- SnGe (P63/mmc), (11-20) surface, 9.7 Å film: r2SCAN+SOC E_vac − EF 4.5 eV
- antimony mononitride (SbN), sheet: PBE a-axis lattice constant 3.306 Å, mean NN distance 2.106 Å, thickness between the outermost atoms 2.427 Å, average nearest-neighbor distance around Sb (CN = 3) 2.107 Å